Calculated properties

When LaHfNO2 (Imma) (P = 2.5 GPa) is calculated with PET-OMat-S+D3(BJ) (machine-learned potential), the enthalpy relative to the Pmma structure is -86.50 meV/atom.